Simulation summary

r2SCAN+U run on InO3Ta [R-3, #148] finished: ρ_calc = 6.48 g/cm³, energy relative to competing phases = 68 meV per atom
PBE run on Heusler Co2HfSn [Fm-3m] finished: ρ_calc = 11.24 g/cm³, energy relative to competing phases = -12 meV per atom, E_coh = 5.28 eV/atom, DOS at E_F = 0.21 per eV per atom [observed: density = 11.56 g/cm³ (AlCu2Mn type, X-ray density)]
r2SCAN+rVV10 run on C3FTl [P-3m1, #164] finished: ρ_calc = 5.43 g/cm³, energy relative to competing phases = 41 meV per atom, E_coh = 5.99 eV/atom, DOS at E_F = 0.00 per eV per atom
r2SCAN+U+rVV10 run on Ba3Cr2O8 [C2, #5] finished: ρ_calc = 5.33 g/cm³, energy relative to competing phases = -58 meV per atom [observed: Ba3Cr2O8 (hexagonal, R-3m): density = 5.25 g/cm³ (298 K)]